Computed values

When the decomposition of surface-bound MoOF4 to surface-bound MoOF3 and F on Mo(110) with 10.7 coadsorbed CO per nm² (1.12 nm² cell) is calculated with harmonic transition-state theory on rev-vdW-DF2 (remark: this method missed its lab check on clean surfaces' barriers; any barrier to entering the layer is left out; may be too fast, as any rise to the separated fragments isn't counted), the log10 of the reaction probability per collision from the gas (300 °C, if the layer doesn't block it) is -0.8. We ran harmonic transition-state theory on r2SCAN+rVV10//rev-vdW-DF2 on HCOOH* dissociation to COOH* and H* on the Ru(0001) surface at a Cp precoverage of 1.3 nm⁻² (1.59 nm² cell) (remark: the same calculation in rev-vdW-DF2 missed its lab check on clean surfaces' barriers; any barrier to entering the layer is left out) and found that its log10 of the reaction probability per collision from the gas (300 °C, if the layer doesn't block it) is 0.0.